Ge1 I2 La1 Y1, nanosheet, -0.75% biaxial strain in its plane by HSE06@PBE → theoretical VBM–CBM gap 0.68 eV
tetragonal calcium titanium oxide (space group I4/mcm), +2.25% uniaxial strain along [100] by PBE+U → theoretical VBM–CBM gap 2.76 eV; vs experimental value: unstrained CaTiO3 (Pnma): band gap 3.62 eV